First-principles data

[r²SCAN] tetragonal ordered La₅Mg₀.₅Cd₀.₅ [I4/mmm]: formation enthalpy = -0.07 eV/atom
[DFT-LDA] tetragonal NbGe₂ [I4/mmm], in the WGe₂ lattice: density of states within about 0.2 eV of the Fermi energy = 0.302 states/eV per atom, Fermi-surface average of vF = 7.025 10⁵ m/s
[GGA-PBEsol] trigonal NaBaLaCl₆ [P3]: average volume per atom = 25.2 Å^3/atom
[PET-OMAD-S (machine-learned potential)] monoclinic ordered ZnGeP₁.₅As₀.₅ [C2]: wavenumber of the lowest-lying optical phonon at the Brillouin zone centre (negative if imaginary) = 85.60 cm-1
[HSE] NbFe4Pd [F-43m]: formation enthalpy = -0.05 eV/atom
[r2SCAN+D3(BJ)] monoclinic SrIn₂O₄ [C2] (remark: doubtful: it includes the strain energy of another functional's geometry): formation enthalpy = -2.13 eV/atom
[HISS] SrInF5 [P-1]: calculated electronic band gap = 6.86 eV
[GGA-PBEsol] orthorhombic In₂Ga₃AlSb₆ [Pmm2]: average volume per atom = 30.6 Å^3/atom
[HSE] orthorhombic ordered Mg₀.₅Zn₀.₅O [Cmmm], +1.5% (001) biaxial strain: calculated electronic band gap = 3.70 eV; vs lab value: Mg0.5Zn0.5O (alloy): band gap 4.5 eV (film, metastable solid solution)
[optB88-vdW] trigonal Zn₂SCl₂ [P3̄m1]: hole effective mass mh* harmonically averaged over directions = 0.622 m_e, Voigt–Reuss–Hill shear modulus = 18.43 GPa, Young's modulus (Voigt–Reuss–Hill average) = 48.20 GPa, C11 = 102.9 GPa, C12 = 36.93 GPa
[PBEsol+DMFT] MnCu8 [I4/mmm] (remark: not the ground state): largest local d moment surviving at long times in the paramagnet = 3.579 μ_B, largest instantaneous d-shell magnetic moment = 3.701 μ_B
[r2SCAN+D3(BJ)-ATM] trigonal CsRb₂ScP₂O₈ [P3̄m1]: calculated lowest direct bandgap = 4.887 eV
[HSE] tetragonal LaAu₄ [I4/mmm]: formation enthalpy = -0.58 eV/atom
[PET-MAD-S 1.6 (machine-learned potential)] BaCa2I4Br2 [C2]: average volume per atom = 42.7 Å^3/atom
[PBEsol+DMFT] trigonal Ba₃FeBi₂O₉ [P3̄m1], shear strain of +2.25% between the [112̄0] and [11̄00] directions: largest local d moment surviving at long times in the paramagnet = 4.450 μ_B, largest instantaneous d-shell magnetic moment = 4.515 μ_B
[GGA-PBEsol] cubic MoGa₃ [Pm3̄m]: formation enthalpy = 0.11 eV/atom
[PET-OMat-S (machine-learned potential)] NiAuIn [F-43m]: aggregate compressional wave velocity VP = 3.398 km s⁻¹, polycrystalline transverse sound velocity = 1.349 km s⁻¹, Debye temperature from elastic wave velocities = 171.5 K
[GGA-PBEsol] tetragonal RbMgAgTe₂ [I4̄m2]: Voigt–Reuss–Hill shear modulus = 10.90 GPa, Young's modulus (Voigt–Reuss–Hill average) = 28.25 GPa, C11 = 53.31 GPa, C12 = 9.06 GPa, C13 = 12.65 GPa
[r²SCAN] RuIr7 [Fm-3m]: average volume per atom = 14.1 Å^3/atom
[r²SCAN] Ba2ZnH6 [P-3m1]: lattice parameter along the a axis = 5.522 angstrom, cell length c = 4.561 angstrom, crystallographic density Dx = 4.771 g/cm³, average nearest-neighbour interatomic distance = 2.044 angstrom, minimum first-shell coordination distance d_min of Ba = 2.728 angstrom, maximum first-shell bond length around barium = 2.880 angstrom
[r²SCAN] rhombohedral In₂Al₅Sb₇ [R3m]: average volume per atom = 31.0 Å^3/atom
[GGA-PBEsol] LaHfNbO6 [P-31c]: average volume per atom = 14.1 Å^3/atom
[TPSS] HfReSi [P-62m]: density of states within about 0.2 eV of the Fermi energy = 0.262 states/eV per atom
[HISS] Zr4Co4ZnAg [C2/m]: calculated electronic band gap = 0.00 eV